Calculated properties

SnSO₄ in P-1 by r²SCAN+rVV10 → Sn a-axis RMS displacement at 298 K 0.119 Å, r.m.s. amplitude of vibration of tin parallel to the b axis at 298 K 0.111 Å, u_rms,∥c(Sn, 298 K) 0.133 Å, S a-axis RMS displacement at 298 K 0.106 Å, r.m.s. amplitude of vibration of sulfur parallel to the b axis at 298 K 0.103 Å, u_rms,∥c(S, 298 K) 0.101 Å
Cu₃POSe₃ in Cm by r²SCAN → O a-axis RMS displacement at 298 K 0.109 Å, r.m.s. amplitude of vibration of oxygen parallel to the b axis at 298 K 0.112 Å, u_rms,∥c(O, 298 K) 0.090 Å, Se a-axis RMS displacement at 298 K 0.108 Å, r.m.s. amplitude of vibration of selenium parallel to the b axis at 298 K 0.105 Å, u_rms,∥c(Se, 298 K) 0.103 Å
MnCu₃Se₂S₂ in C2 by r²SCAN → Cu a-axis RMS displacement at 298 K 0.140 Å, r.m.s. amplitude of vibration of copper parallel to the b axis at 298 K 0.138 Å, u_rms,∥c(Cu, 298 K) 0.138 Å, Mn a-axis RMS displacement at 298 K 0.124 Å, r.m.s. amplitude of vibration of manganese parallel to the b axis at 298 K 0.126 Å, u_rms,∥c(Mn, 298 K) 0.124 Å
Rb2HgSnTe4 in I-42m by r²SCAN+rVV10 → u_rms,∥c(Te, 298 K) 0.139 Å, u_rms of Te perpendicular to c at 298 K 0.132 Å